Within r2SCAN+rVV10, C<sub>16</sub>H<sub>11</sub>BrCl<sub>2</sub>O<sub>2</sub> (P-1) is found to have a cell volume per atom of 11.3 Å3/atom. Within r2SCAN+rVV10, C<sub>10</sub>H<sub>6</sub>CdN<sub>10</sub>O<sub>6</sub> (C2/c) is found to have a cell volume per atom of 11.1 Å3/atom. Within DFT-r2SCAN, Fe<sub>4</sub>BaNaAs<sub>4</sub> (Cmmm) is found to have a cell volume per atom of 20.6 Å3/atom. orthorhombic YbSb2S4 (Pnma) was studied in DFT-r2SCAN, where its cell volume per atom equals 24.2 Å3/atom. IrCaSrO<sub>6</sub> (P-31c) was studied in DFT-r2SCAN, where its cell volume per atom equals 15.1 Å3/atom. Zn<sub>4</sub>Ag<sub>2</sub>Pd<sub>2</sub>Ba<sub>3</sub> (P-3m1) was studied in DFT-r2SCAN, where its cell volume per atom equals 26.4 Å3/atom. Within DFT-r2SCAN, Ni<sub>2</sub>Sc<sub>5</sub>Te<sub>2</sub> (Pnma) is found to have a cell volume per atom of 20.9 Å3/atom. CuZrGeP (P4/nmm) was studied in DFT-r2SCAN, where its cell volume per atom equals 15.7 Å3/atom. Within DFT-r2SCAN, CrMo<sub>2</sub>V<sub>5</sub> (Pbam) is found to have a cell volume per atom of 13.7 Å3/atom. Within DFT-r2SCAN, SnPd<sub>2</sub>Mg<sub>6</sub> (Immm) is found to have a cell volume per atom of 20.4 Å3/atom. Sc2CrCo3 (P63/mmc) was studied in DFT-r2SCAN, where its cell volume per atom equals 14.5 Å3/atom. Within DFT-r2SCAN, Pd<sub>3</sub>NaH<sub>2</sub> (Cmmm) is found to have a cell volume per atom of 11.4 Å3/atom. Pt<sub>2</sub>Li<sub>3</sub>As (I4<sub>1</sub>/amd) was studied in DFT-r2SCAN, where its cell volume per atom equals 13.5 Å3/atom. Within DFT-r2SCAN, Al<sub>3</sub>InAu<sub>4</sub>La<sub>2</sub> (P-4m2) is found to have a cell volume per atom of 21.6 Å3/atom. Sr<sub>2</sub>SF<sub>2</sub> (P-3m1) was studied in DFT-r2SCAN, where its cell volume per atom equals 20.7 Å3/atom. InRh<sub>4</sub>Mg<sub>2</sub>Ge (P4/mmm) was studied in DFT-r2SCAN, where its cell volume per atom equals 14.7 Å3/atom.